First-principles data

crystal, symmetry, case, method, remark, result
orthorhombic niobium silicide (Nb5Si3), No. 69, "substitutional Ga impurity at the Nb site (GaNb) (site 1 of 3), on 1 of 20 sublattice sites", rMS-RPBEl, -, electronic DOS in a window of about ±0.4 eV centered on the Fermi energy 0.412 states/eV per atom
rhombohedral intermetallic Y3Sc2, No. 166, -, r2SCAN, -, electronic DOS in a window of about ±0.4 eV centered on the Fermi energy 1.617 states/eV per atom
rhombohedral Zn, No. 166, -, r2SCAN, -, electronic DOS in a window of about ±0.4 eV centered on the Fermi energy 0.244 states/eV per atom
monoclinic intermetallic V11Ir, No. 12, "neutral vacant vanadium site (Va_V) (site 2 of 5), cell size N_atoms = 24", PBEsol, doubtful: it relaxed to a cell whose proportions differ from the given one's by over 8%, electronic DOS in a window of about ±0.4 eV centered on the Fermi energy 1.286 states/eV per atom
Sc6Ag5Bi, Immm, "neutral Ag vacancy (site 1 of 3), 24-atom cell", HISS, -, electronic DOS in a window of about ±0.4 eV centered on the Fermi energy 0.512 states/eV per atom
orthorhombic scandium iron carbide (Sc3FeC3), No. 63, -, HSE06, -, electronic DOS in a window of about ±0.4 eV centered on the Fermi energy 0.341 states/eV per atom; spin polarisation near the Fermi level 1.73 %; maximum atom-resolved spin moment 1.887 Bohr magnetons
hexagonal Ti4GaC2S, No. 187, -, TASK, -, electronic DOS in a window of about ±0.4 eV centered on the Fermi energy 0.310 states/eV per atom
CaLa2Zn, P4mm, "neutral La-on-Ca antisite, 32-atom cell", r2SCAN+D3(BJ)-ATM+SOC, -, electronic DOS in a window of about ±0.4 eV centered on the Fermi energy 1.125 states/eV per atom
tetragonal strontium rhodium platinum nitride (Sr2RhPtN), No. 123, -, GAM, -, electronic DOS in a window of about ±0.4 eV centered on the Fermi energy 0.415 states/eV per atom
monoclinic intermetallic Ta8VMo, No. 8, -, HSE06, -, "electronic DOS in a window of about ±0.4 eV centered on the Fermi energy 0.987 states/eV per atom; energy of mixing ΔE_mix (reference states: V9Mo and Ta9Mo, both in space group C2/m) 16.19 meV per atom"
cubic intermetallic PdAgZn2, No. 225, "substitutional Pt impurity at the Pd site (PtPd), on 1 of 8 sublattice sites", r2SCAN+SOC, -, electronic DOS in a window of about ±0.4 eV centered on the Fermi energy 0.295 states/eV per atom
orthorhombic scandium hafnium platinum silicide (ScHfPt4Si2), No. 38, "neutral Hf-on-Pt antisite defect (HfPt) (site 2 of 2), cell size N_atoms = 32", HSE06, -, electronic DOS in a window of about ±0.4 eV centered on the Fermi energy 0.252 states/eV per atom
rhombohedral intermetallic CoNi3Cu3, No. 160, -, rMS-RPBEl, -, electronic DOS in a window of about ±0.4 eV centered on the Fermi energy 0.802 states/eV per atom; spin polarisation near the Fermi level -59.34 %; maximum atom-resolved spin moment 1.816 Bohr magnetons
Mg5PdIn2, I4/mmm, -, HSE06, -, electronic DOS in a window of about ±0.4 eV centered on the Fermi energy 0.357 states/eV per atom
rhombohedral intermetallic Sc4RhPdGa2, No. 166, "substitutional W impurity at the Sc site (WSc) (next to 4 Ga, 3 Pd and 1 Rh), on 1 of 16 sublattice sites", r2SCAN+SOC, -, electronic DOS in a window of about ±0.4 eV centered on the Fermi energy 0.561 states/eV per atom
orthorhombic intermetallic PtNi2Al3, No. 47, "substitutional Ga impurity at the Al site (GaAl) (next to 6 Al, 6 Ni and 2 Pt), on 1 of 12 sublattice sites", HSE06, -, electronic DOS in a window of about ±0.4 eV centered on the Fermi energy 0.299 states/eV per atom
monoclinic tungsten indium oxide (WInO4), No. 14, "substitutional N impurity at the O site (NO) (2-fold site), on 1 of 16 sublattice sites", HISS, -, electronic DOS in a window of about ±0.4 eV centered on the Fermi energy 0.208 states/eV per atom
orthorhombic Ag2PO4, No. 70, -, HSE06, -, electronic DOS in a window of about ±0.4 eV centered on the Fermi energy 0.245 states/eV per atom
Ru6RhAl7, P4/mmm, -, HSE06, -, electronic DOS in a window of about ±0.4 eV centered on the Fermi energy 0.532 states/eV per atom; Hill shear modulus 123.5 GPa; isotropic Young's modulus in the Voigt–Reuss–Hill (VRH) scheme 313.0 GPa; elastic tensor component C11 372.6 GPa; elastic tensor component C12 146.8 GPa; elastic tensor component C13 151.7 GPa
rhombohedral Y8As3PS3, No. 166, "neutral P-on-S antisite defect (PS), cell size N_atoms = 30", HSE06, -, electronic DOS in a window of about ±0.4 eV centered on the Fermi energy 0.309 states/eV per atom
monoclinic iron cobalt arsenide (FeCoAs4), No. 10, "neutral vacant Co site (VCo), cell size N_atoms = 24", PBEsol, -, electronic DOS in a window of about ±0.4 eV centered on the Fermi energy 0.398 states/eV per atom; spin polarisation near the Fermi level 6.10 %; total spin moment per cell 1.308 Bohr magnetons; maximum atom-resolved spin moment 0.647 Bohr magnetons
Fe5Pt3, Cmmm, "neutral Fe vacancy (site 3 of 3), 32-atom cell", OFR2, -, electronic DOS in a window of about ±0.4 eV centered on the Fermi energy 0.811 states/eV per atom; spin polarisation near the Fermi level -52.94 %; total spin moment per cell 60.24 Bohr magnetons; maximum atom-resolved spin moment 3.013 Bohr magnetons
trigonal molybdenum phosphide (MoP), No. 156, "substitutional Au impurity at the Mo site (AuMo), on 1 of 18 sublattice sites", AM05, -, electronic DOS in a window of about ±0.4 eV centered on the Fermi energy 0.389 states/eV per atom
tetragonal hafnium selenide (Hf5Se4), No. 87, "neutral vacant Se site (VSe), cell size N_atoms = 27", r2SCAN, -, electronic DOS in a window of about ±0.4 eV centered on the Fermi energy 0.546 states/eV per atom